First-principles data

[PBEsol] orthorhombic Sn2SiGeO8 [Cmmm], at 8 GPa: electron effective mass m* = 0.25 mₑ
[non-SCC DFTB (tight binding)] orthorhombic SiO2 [Pna2_1], +3.6% uniaxial strain along [010], other dimensions held: total energy per atom referenced to zero strain = 2.705 meV per atom, uniaxial stress σ (positive in tension) = 1.741 GPa
[rev-vdW-DF2] cubic WNb [Pm-3m]: N(E) within ~0.2 eV of EF = 0.583 states/eV per atom, average Fermi velocity = 8.241 10⁵ m/s
[PET-MAD-S 1.6 (machine-learned potential)] hexagonal ZrTaN2 [P-6m2], -0.75% uniaxial strain along [11-20] (remark: without LO-TO splitting): highest-frequency Γ mode without LO–TO splitting = 699 1/cm
[LAK] monoclinic TiSi2O6 [C2], +2% uniaxial strain along [010]: reciprocal of the direction-averaged inverse hole effective mass = 2.925 mₑ, total energy per atom referenced to zero strain = 0.765 meV per atom, uniaxial stress σ (positive in tension) = 1.194 GPa
[r²SCAN] tetragonal ZrGa3 [I4/mmm]: N(E) within ~0.2 eV of EF = 0.253 states/eV per atom, average Fermi velocity = 8.025 10⁵ m/s
[SevenNet-0 (machine-learned potential)] hexagonal Ta2V3Si [P6_3/mmc], +4.5% biaxial strain in the (0001) plane: cell volume per atom = 15.4 Å³/atom
[PBEsol] trigonal Mg3Cu3S5Se [P3m1]: N(E) within ~0.4 eV of EF = 0.524 states/eV per atom
[LDA] trigonal LiBS2 [P3m1], -1% uniaxial strain along [0001]: lowest optical-branch frequency at the BZ center (negative for an imaginary mode) = 121.9 1/cm, direction-averaged optical dielectric constant = 6.363, long-wavelength refractive index n∞ averaged over polarisation directions = 2.522
[PBEsol] PdNiGe2 [Pmn21], +2% uniaxial strain along [001]: longest center-to-vertex distance in the Pd coordination polyhedron = 2.899 Å, mean strain normal to the load axis = -0.700 %
[PBEsol] δ′-NbN, +2% uniaxial strain along [0001]: mean strain normal to the load axis = -0.407 %
[rev-vdW-DF2] WO2Br2 [Pmma], -0.5% uniaxial strain along [100]: calculated band gap = 0.66 eV